We ran LAK on r2SCAN geometries on an O atom (bonded to 2 In, 1 Ga and 1 Zn; to 2 In and 1 Ga without the defect; 2.47 Å from the defect) at interstitial H (charge -1; as a hydroxyl; nearest metals Ga at 2.4 Å, Zn at 2.4 Å, In at 2.5 Å, In at 2.8 Å and Ga at 3.3 Å) in amorphous InGaZnO₄ generated with a cooling rate of 3 K/ps (remark: such values missed their lab check; a learned potential made the glass; it may ionize in a larger cell; metals trap two of the electrons, and in HSE06 such forms are almost never as stable as charge +1; includes a lasting rearrangement of the glass) and found that its ¹⁷O C_Q is 1.56 MHz. We ran rev-vdW-DF2 on atomically adsorbed hydrogen on N(CH₃)₂-covered Mo₃Si(110) (Si-terminated, initial N(CH₃)₂ coverage 3.7/nm²) (1.35 nm² cell) (remark: the search may have missed a lower arrangement of the layer) and found that its Bader net charge Q_ads is -0.38 e, its work function change upon adsorption, ΔΦ is -0.01 eV and its wavenumber of the stiffest harmonic adsorbate mode is 1300 cm⁻¹.